First-principles data

When BaF7MoZn (space group P21/c) is calculated with r2SCAN meta-GGA, the K0 is 58 GPa.
When AlInSb2 (space group P-4m2) (temperature: 300, mass of: In, mass: 69.7) is calculated with Boltzmann equation in the hybrid HSE06, with In's mass set to 69.7, the coherence fraction κC/κL at 300 K (HSE06 phonon BTE, one element's mass changed) is 0.09 %, the relative contribution of four-phonon processes to the scattering of heat-carrying modes at 300 K, from the HSE06 Boltzmann transport equation with the atomic mass of one element modified is 21.0 %, the phonon mean free path at 50% cumulative lattice thermal conductivity at 300 K (BTE, HSE06, one element's mass changed) is 650.9 nm, the HSE06 phonon BTE thermal conductivity in the a direction at 300 K with a modified mass for one atomic species is 29.43 W/m·K, the b-axis lattice thermal conductivity κ_lat at 300 K with mass substitution on one element (HSE06, phonon BTE) is 29.43 W/m·K and the κ_lat,c (300 K, BTE, HSE06, mass substitution on one element) is 24.48 W/m·K.
When BeP2Si (space group I-42d) is calculated with r2SCAN meta-GGA, the formation energy from the elements is -0.45 eV per atom.
When HfO3Rb2 (space group Pnma) (temperature: 300) is calculated with HSE06 hybrid DFT, the lattice thermal cond. κ_latt ∥ c (T = 300 K, HSE06, Boltzmann eq.) is 0.79 W/m·K.